With TM, we obtain for Ba2Sr4N3H3 (space group C2/m, no. 12) (remark: doubtful: it includes the strain energy of another functional's geometry) an energy of mixing from Ba2NH and Sr2NH in the P-3m1 structure of 1.673 meV/atom.